Computed values

Crystal & Case & Theory & Remark & Result \\
\hline
amorphous phase of InGaZnO4 (3 K/ps quench) & Ga atom (bonded to 5 O; 3.64 Å from the defect) at an O vacancy (charge 0; the missing O was bonded to 2 In, 1 Ga and 1 Zn; nearest metals Ga at 1.5 Å, Zn at 1.8 Å, In at 2.0 Å, In at 2.5 Å and Zn at 3.3 Å) & DFT (r2SCAN) & such values missed their lab check; a learned potential made the glass & ⁷¹Ga quadrupole coupling constant (C_Q) 13.2 MHz; asymmetry parameter of the nuclear quadrupole interaction 0.56 \\
HCOOH adsorbed on α-quartz SiO2(0001) with 9.7 geminal silanols per nm² & coverage 0.70 per nm², intact & r2SCAN+rVV10 & - & closest H···O hydrogen-bonding contact from adsorbate O-H to the acceptor O 1.59 Å; largest C-O bond length change upon adsorption -0.046 Å; largest O-H bond length change upon adsorption 0.043 Å; largest C-H bond length change upon adsorption -0.002 Å \\